Ca1 Cu3 O12 Pt4 (Im-3, No. 204) / r2SCAN / tensile strain at the peak stress: 8 % / ideal tensile strength along a cube axis: 16.1 GPa
fresnoite-type Ba<sub>2</sub>VSi<sub>2</sub>O<sub>8</sub> / r2SCAN (remark: the magnetic order is undecided) / net magnetic moment: 0.00 μB per atom
F6 Mg1 Ni2 (P-31m, No. 162) / r²SCAN+U (remark: the magnetic order is undecided) / largest atomic moment: 1.75 μB / magnetisation: 0.00 T / lead of parallel spins over the best other order: 0.0 meV per magnetic atom
HfZr2C3 (P-3m1) / r2SCAN / bulk modulus: 235 GPa
Mn1 Se1 Te4 Zn4 (I-4, No. 82) / r2SCAN / volume: 27.9 Å³ per atom
In5 O12 Y3 (Ia-3d, No. 230), (110) surface / r2SCAN / surface energy: 1.66 J/m²
Mn3Co (Cmcm), (221) surface / r2SCAN / surface energy: 1.98 J/m²
S4 Sb1 Sc1 (I-4, No. 82) / r²SCAN+rVV10 / theoretical band gap: 1.92 eV
Sb3AsTe3 (R3m) / HSE06+D3 (remark: relaxed again to a c axis 6% shorter than its try's) / bulk modulus in HSE06: 52 GPa / shear modulus in HSE06: 36.7 GPa / Young's modulus in HSE06: 89 GPa
Ag2 Ca1 Te2 (P-3m1, No. 164) / r²SCAN+rVV10 / net magnetic moment: 0.00 μB per atom
V2Cu3Sb4 (P63/mmc), (10-11) surface / r2SCAN / surface energy: 0.95 J/m²
Ca3 O7 V2 (Cmc2<sub>1</sub>, No. 36) / HSE06 / theoretical least direct gap: 2.43 eV / density: 4.02 g/cm³ / energy above competing phases: 21 meV/atom
Be1 O2 Zn1 (Pna2<sub>1</sub>, No. 33) / r2SCAN / theoretical band gap: 3.54 eV
Co4 Fe3 Ge1 (P4/mmm, No. 123), (113) surface / r2SCAN / surface energy: 2.45 J/m²
κ-Zr<sub>9</sub>Mo<sub>4</sub>O<sub>3</sub> / r2SCAN / formation energy: -1.18 eV per atom
Au1 La1 Sn2 (P2<sub>1</sub>/m, No. 11) / r2SCAN / volume: 26.7 Å³ per atom